{"compound": "one Cs atom on free-standing monolayer h-BN with a four-atom hole (one N and its three neighbours) whose 6 rim atoms each carry one H", "system": "where it lands", "method": "r2SCAN+rVV10", "remark": "this method missed its lab check", "distance from the sheet's mid-plane [Å]": 3.32}
{"compound": "Σ11 (113) symmetric tilt grain boundary about the [1-10] axis in fluorite CoSi₂, with Ta substituting for Co", "system": "solute coverage of 1.07 nm⁻²", "method": "RPBE", "remark": "not checked against measurements", "segregation energy at the most favorable site relative to the corresponding bulk CoSi₂ site, negative if segregating [eV]": -1.42}